DFT results

Task: estimate the harmonic transition-state theory on rev-vdW-DF2 result for the reaction Al(CH3)3Br* → Al(CH3)2Br* + CH3* on Mo(110) (remark: this method missed its lab check on barriers; an adsorbate has partly split; a pose with a barely broken bond is lower; the path may rise further; only an estimate, as no saddle converged; a reactant or product has no intact minimum; further bonds break past the saddle).
Answer: log10 of the forward rate constant in s⁻¹ (200 °C) 10.3, log10 of the forward rate constant in s⁻¹ (300 °C) 10.5 and log10 of the forward rate constant in s⁻¹ (400 °C) 10.7

Task: estimate the harmonic transition-state theory on r2SCAN+rVV10//rev-vdW-DF2 result for the reaction RhCl(PF3)* → RhCl* + PF3* on Rh(211) (remark: the same calculation in rev-vdW-DF2 missed its lab check on barriers; the slab's lower magnetic state isn't used).
Answer: log10 of the forward rate constant in s⁻¹ (200 °C) 10.5, log10 of the forward rate constant in s⁻¹ (300 °C) 10.8, log10 of the forward rate constant in s⁻¹ (400 °C) 11.0 and log10 of the backward rate constant in s⁻¹ (300 °C, per site at unit coverages) 8.8

Task: estimate the harmonic transition-state theory on RPBE//rev-vdW-DF2 result for SiI$_{3}$CH$_{3}$* dissociation into SiI$_{2}$CH$_{3}$* and I* on the Si-terminated C49-TiSi$_{2}$(021) surface (a < c < b) (remark: the reactant is unbound in this method, so this means little).
Answer: log10 of the forward rate constant in s⁻¹ (200 °C) 9.4, log10 of the forward rate constant in s⁻¹ (300 °C) 10.0 and log10 of the forward rate constant in s⁻¹ (400 °C) 10.3

Q: What does harmonic transition-state theory on r2SCAN+rVV10//rev-vdW-DF2 give for the reaction CHCHO* → HCO* + CH* on Co(0001) (remark: the same calculation in rev-vdW-DF2 missed its lab check on barriers)?
A: The log10 of the forward rate constant in s⁻¹ (200 °C) is 2.2, the log10 of the forward rate constant in s⁻¹ (300 °C) is 4.1, the log10 of the forward rate constant in s⁻¹ (400 °C) is 5.4 and the log10 of the backward rate constant in s⁻¹ (300 °C, per site at unit coverages) is 10.8.

Q: What does harmonic transition-state theory on optB88-vdW//rev-vdW-DF2 give for the reaction Ta(N(CH3)2)2(NH3)* → Ta(N(CH3)2)2* + NH3* on N-terminated ε-TaN(10-11) (remark: the same calculation in rev-vdW-DF2 missed its lab check on barriers)?
A: The log10 of the forward rate constant in s⁻¹ (200 °C) is 7.2, the log10 of the forward rate constant in s⁻¹ (300 °C) is 8.5, the log10 of the forward rate constant in s⁻¹ (400 °C) is 9.4 and the log10 of the backward rate constant in s⁻¹ (300 °C, per site at unit coverages) is 2.7.

Task: estimate the harmonic transition-state theory on RPBE//rev-vdW-DF2 result for the elementary step SiHCl$_{3}$* → SiHCl$_{2}$* + Cl* on the Si-terminated (210) surface of HfSi (cell with b < c < a) (remark: the barrier may be too low, as DFT didn't follow the whole path; it probably has a faster way to split).
Answer: log10 of the forward rate constant in s⁻¹ (200 °C) 11.5, log10 of the forward rate constant in s⁻¹ (300 °C) 11.7, log10 of the forward rate constant in s⁻¹ (400 °C) 11.8, log10 of the backward rate constant in s⁻¹ (300 °C, per site at unit coverages) 3.1 and log10 of the reaction probability per collision from the gas (300 °C) -0.8

Q: What does harmonic transition-state theory on r2SCAN+rVV10//rev-vdW-DF2 give for Nb(CH$_{3}$)_ads → Nb(CH$_{2}$)_ads + H_ads on silicon-terminated NbSi$_{2}$(10$\bar{1}$2) (remark: the same calculation in rev-vdW-DF2 missed its lab check on barriers; the barrier may be too low, as DFT didn't follow the whole path)?
A: The log10 of the forward rate constant in s⁻¹ (200 °C) is -0.7, the log10 of the forward rate constant in s⁻¹ (300 °C) is 1.4, the log10 of the forward rate constant in s⁻¹ (400 °C) is 2.9 and the log10 of the backward rate constant in s⁻¹ (300 °C, per site at unit coverages) is 1.3.

Task: estimate the harmonic transition-state theory on optB88-vdW//rev-vdW-DF2 result for CH$_{2}$C* → CHC* + H* on Ru(10$\bar{1}$1) (remark: the same calculation in rev-vdW-DF2 missed its lab check on barriers).
Answer: log10 of the forward rate constant in s⁻¹ (200 °C) 9.4, log10 of the forward rate constant in s⁻¹ (300 °C) 10.0, log10 of the forward rate constant in s⁻¹ (400 °C) 10.5 and log10 of the backward rate constant in s⁻¹ (300 °C, per site at unit coverages) 7.2

Task: estimate the harmonic transition-state theory on optB88-vdW//rev-vdW-DF2 result for the elementary step MoOCl* + * → MoO* + Cl* on tetragonal MoSi$_{2}$(112) with Si termination (remark: the same calculation in rev-vdW-DF2 missed its lab check on barriers).
Answer: log10 of the forward rate constant in s⁻¹ (200 °C) 4.7, log10 of the forward rate constant in s⁻¹ (300 °C) 6.1, log10 of the forward rate constant in s⁻¹ (400 °C) 7.1 and log10 of the backward rate constant in s⁻¹ (300 °C, per site at unit coverages) 7.5

Task: estimate the harmonic transition-state theory on r2SCAN+rVV10//rev-vdW-DF2 result for the reaction Co(cyclo[CCHCHCHCH])(Cp)* → Co(Cp)* + cyclo[CCHCHCHCH]* on Al/Co-terminated CoAl(110) (remark: the same calculation in rev-vdW-DF2 missed its lab check on barriers; the energy of spin polarization is rev-vdW-DF2's; the program warned about an electronic state; the slab's lower magnetic state isn't used).
Answer: log10 of the forward rate constant in s⁻¹ (200 °C) 3.4, log10 of the forward rate constant in s⁻¹ (300 °C) 5.2, log10 of the forward rate constant in s⁻¹ (400 °C) 6.4 and log10 of the backward rate constant in s⁻¹ (300 °C, per site at unit coverages) 9.3

Task: estimate the harmonic transition-state theory on RPBE//rev-vdW-DF2 result for the step in which adsorbed CH$_{3}$NC(CH$_{3}$)NC and adsorbed O react to give adsorbed CH$_{2}$NC(CH$_{3}$)NC and adsorbed OH on Ni(111).
Answer: log10 of the forward rate constant in s⁻¹ (200 °C, per site at unit coverages) -0.4, log10 of the forward rate constant in s⁻¹ (300 °C, per site at unit coverages) 1.8, log10 of the forward rate constant in s⁻¹ (400 °C, per site at unit coverages) 3.3 and log10 of the backward rate constant in s⁻¹ (300 °C, per site at unit coverages) 6.1

Task: estimate the harmonic transition-state theory on optB88-vdW//rev-vdW-DF2 result for the surface reaction CH$_{3}$C(O)CHCCH_ads → CH$_{3}$CCHCCH_ads + O_ads on IrAl(110), Al/Ir termination (remark: the same calculation in rev-vdW-DF2 missed its lab check on barriers).
Answer: log10 of the forward rate constant in s⁻¹ (200 °C) 1.7, log10 of the forward rate constant in s⁻¹ (300 °C) 3.6, log10 of the forward rate constant in s⁻¹ (400 °C) 4.9 and log10 of the backward rate constant in s⁻¹ (300 °C, per site at unit coverages) 3.7

Task: estimate the harmonic transition-state theory on rev-vdW-DF2 result for the reaction Al(CH3)(Cp)* → Al(Cp)* + CH3* on Al-terminated γ-TiAl(110) (remark: this method missed its lab check on barriers).
Answer: log10 of the forward rate constant in s⁻¹ (200 °C) 12.0, log10 of the forward rate constant in s⁻¹ (300 °C) 12.1, log10 of the forward rate constant in s⁻¹ (400 °C) 12.2 and log10 of the backward rate constant in s⁻¹ (300 °C, per site at unit coverages) 11.2

Task: estimate the harmonic transition-state theory on r2SCAN+rVV10//rev-vdW-DF2 result for CCCC* → CCC* + C* on Al-terminated θ-CuAl$_{2}$(001) (remark: the same calculation in rev-vdW-DF2 missed its lab check on barriers; a much lower path may exist).
Answer: log10 of the forward rate constant in s⁻¹ (200 °C) -2.4, log10 of the forward rate constant in s⁻¹ (300 °C) 0.3 and log10 of the forward rate constant in s⁻¹ (400 °C) 2.2

Task: estimate the harmonic transition-state theory on RPBE//rev-vdW-DF2 result for Al(CH$_{3}$)Br_ads → Al(CH$_{3}$)_ads + Br_ads on aluminum-terminated Al$_{3}$Ta(110) (remark: the saddle has no imaginary mode on a rigid slab).
Answer: log10 of the forward rate constant in s⁻¹ (200 °C) 9.3, log10 of the forward rate constant in s⁻¹ (300 °C) 9.9, log10 of the forward rate constant in s⁻¹ (400 °C) 10.3 and log10 of the backward rate constant in s⁻¹ (300 °C, per site at unit coverages) 12.0

Q: What does harmonic transition-state theory on r2SCAN+rVV10//rev-vdW-DF2 give for the reaction Al(N(CH3)2)F* → Al(N(CH3)2)* + F* on Al-terminated Al3Ti(110) (remark: the same calculation in rev-vdW-DF2 missed its lab check on barriers)?
A: The log10 of the forward rate constant in s⁻¹ (200 °C) is 0.7, the log10 of the forward rate constant in s⁻¹ (300 °C) is 2.8, the log10 of the forward rate constant in s⁻¹ (400 °C) is 4.2 and the log10 of the backward rate constant in s⁻¹ (300 °C, per site at unit coverages) is 11.5.